α-cristobalite SiO2(101) with 4.9 Q3 silanols per nm², etch step (*NH)(*O)2SiF + HF(g) + NH3(g) → (*O)2SiF2···*NH2 + NH3(g) (HF adding across the Si-N back bond, with NH3 as the proton's relay; NH in place of one of the site's O neighbours), 1.63 nm² supercell by RPBE//r2SCAN+rVV10 (remark: r2SCAN+rVV10 missed its lab check on barriers; a higher saddle may lie on the way; the saddle covers only a later part of the step) -> reaction barrier with respect to the adsorbed reactant 0.94 eV, transition state energy with respect to the separated reactants 0.04 eV, max_(i<j) (Ej − Ei) along the reaction path, including desorption 0.94 eV
clean Ge(001)-(2×1) apart from the reaction site, reaction SnH2* → SnH* + H* (decomposition of an adsorbed fragment; the group's H moves to a surface Ge atom that is two bonds from its site) bridging the two atoms of one dimer (Ge and Ge), 2.56 nm² supercell by RPBE//r2SCAN+rVV10 (remark: r2SCAN+rVV10 missed its lab check on barriers) -> E_act 0.42 eV, reverse barrier height Eb,rev 1.31 eV